{"formula": "OH-terminated amorphous HfO2 (6.7 OH nm⁻²)", "case": "reaction [C3H4F3S]* + HfCl4 → Cl* + [C3H4F3S]HfCl3 at a full inhibitor layer of CF3C2H4SH (bound by CF3C2H4SH + OH* → C3H4SF3* + H2O; 3.3 per nm²), less one molecule per cell,, 1.19 nm² of surface per supercell", "xc": "ωB97M-V//r²SCAN+rVV10", "remark": "not checked against measurements; from a constrained structure, not a true saddle; one patch of a glass that a learned potential made; the constraint may raise the top; the products lie above the transition state", "ΔE‡ relative to the separated reactants [eV]": 0.00}
{"formula": "bare TiN(100)", "case": "Si2Cl6 adsorbed on a full inhibitor layer of butanethiol (bound by BuSH → C4H9S* + ½ H2; 5.6 per nm²), less one molecule per cell,, 1.78 nm² cell", "xc": "transition-state theory on optB88-vdW//r²SCAN+rVV10", "remark": "not checked against measurements; the reference layer relaxed to a lower form; with estimated vibrations", "log10 of the molecular desorption rate constant in s⁻¹ at 250 °C": 12.2}